[SevenNet-l3i5 (machine-learned potential)] tetragonal La2FeCoSi2 (P-4m2), Pt-on-Co substitution (PtCo), 1 in 4: substitution energy = -0.66 eV
[PET-MAD-S 1.6 (machine-learned potential)] hexagonal TaMoSe4 (P-6m2), As-on-Se substitution (AsSe) (next to 3 Ta), 1 in 16 (remark: doubtful: it includes the strain energy of another functional's geometry): substitution energy = 1.49 eV
[PET-OMat-S (machine-learned potential)] monoclinic SnPtSe4 (P2/m), Bi-on-Se substitution (BiSe) (next to 1 Pt and 2 Sn), 1 in 16 (remark: doubtful: it includes the strain energy of another functional's geometry): substitution energy = 1.01 eV
[PET-MAD-S 1.6 (machine-learned potential)] rhombohedral Sb (R-3m), substitutional Sn (SnSb), 1 in 32: substitution energy = 0.00 eV
[DFT-LDA] CsKAgScCl6 (F-43m), Hg substituting for Ag, 1 in 4 (remark: doubtful: it includes the strain energy of another functional's geometry): substitution energy = 1.12 eV
[PET-OMAD-S (machine-learned potential)] rhombohedral Ta2NbN3 (R32), Zr-on-Ta substitution (ZrTa), 1 in 8: substitution energy = -0.63 eV
[DFT (PBEsol)] monoclinic ordered AlP0.5As0.5 (Cm), Zn-on-Al substitution (ZnAl) (next to 1 As and 3 P), under -3.6% of biaxial strain in the (11-20) plane ({110} on the underlying cubic axes), 1 in 18: substitution energy = 1.26 eV
[DFT (PBE)] monoclinic TaNbC (P2/m), Hf-on-Ta substitution (HfTa) (site 1 of 2), 1 in 8: substitution energy = 0.04 eV
[DFT (PBE)] InAlSb2 (R3m), Pb substituting for In, 1 in 7 (remark: doubtful): substitution energy = 0.70 eV
[r2SCAN meta-GGA] monoclinic Be3CdO4 (Pm), In-on-Cd substitution (InCd), 1 in 4 (remark: doubtful: it includes the strain energy of another functional's geometry): substitution energy = 0.52 eV
[r2SCAN meta-GGA] rhombohedral YScO3 (R32), Cl-on-O substitution (ClO) (site 1 of 2), 1 in 18: substitution energy = 4.47 eV
[r2SCAN+SOC] hexagonal MoAs (P6_3/mmc), W-on-Mo substitution (WMo) (site 2 of 2), 1 in 16 (remark: doubtful: it includes the strain energy of another functional's geometry): substitution energy = 0.85 eV
[PW91] cubic Ge3N4 (I-43d), Sn-on-Ge substitution (SnGe), 1 in 12 (remark: doubtful: it includes the strain energy of another functional's geometry): substitution energy = 0.98 eV
[PET-MAD-S 1.6 (machine-learned potential)] hexagonal MgAl3B8 (P6/mmm), Pb-on-Mg substitution (PbMg), 1 in 4: substitution energy = 4.24 eV
[DFT (PBE)] rock-salt PbTe (Fm-3m), As substituting for Te, 1 in 16: substitution energy = 1.47 eV
[PBEsol+D3] trigonal Al4Te2SeS (P3m1), Ge-on-Al substitution (GeAl) (site 2 of 4), 1 in 16 (remark: doubtful: it includes the strain energy of another functional's geometry): substitution energy = 1.50 eV
[DFT (PBE)] pyrophanite (MnTiO3) (R-3), Sb substituting for Ti, 1 in 8 (remark: doubtful: it includes the strain energy of another functional's geometry): substitution energy = 7.16 eV
[PBEsol+D3] orthorhombic AgCuS (Pnma), Cd-on-Cu substitution (CdCu), 1 in 8 (remark: doubtful: it includes the strain energy of another functional's geometry): substitution energy = 0.89 eV
[DFT-LDA] tetragonal CsAg4Se3 (P4/mmm), Cl-on-Se substitution (ClSe) (4-fold site), 1 in 12: substitution energy = -1.27 eV
[DFT (PBE)] triclinic In3Ga2AlP6 (P1), Hg-on-In substitution (HgIn) (site 1 of 2), 1 in 9 (remark: doubtful: it includes the strain energy of another functional's geometry): substitution energy = 1.54 eV
[r2SCAN+D3(BJ)] CuPt-ordered InGaAs2 (R3m), Sn substituting for Ga, 1 in 7: substitution energy = 1.20 eV
[SevenNet-l3i5 (machine-learned potential)] hexagonal TaMoS2Se2 (P-6m2), In-on-Mo substitution (InMo), 1 in 4 (remark: doubtful: it includes the strain energy of another functional's geometry): substitution energy = 2.85 eV
[DFT (PBE)] tetragonal NbMoAl6 (P4/mmm), Si-on-Al substitution (SiAl) (next to 8 Al and 4 Mo), 1 in 24: substitution energy = 0.37 eV
[DFT (PBE)] monoclinic YScAl4N6 (Cm), C-on-N substitution (CN) (site 2 of 4), 1 in 18 (remark: doubtful: it includes the strain energy of another functional's geometry): substitution energy = 4.27 eV